| compound | space group | functional | computed VBM–CBM gap [eV] |
|---|---|---|---|
| InRhTiO₅ | Cc | r²SCAN | 1.6 |
| ReN₂ (rhenium dinitride) | C2/m | HSE | 0.0 |